Computed values

Task: estimate the r2SCAN+rVV10, from the Fermi surface result for Au2Ga2In [P63/mmc].
Answer: mean plasma frequency 6.54 eV

Task: estimate the r²SCAN result for the (111) surface of HoRu2B2 [Fddd].
Answer: surface energy 1.99 J/m2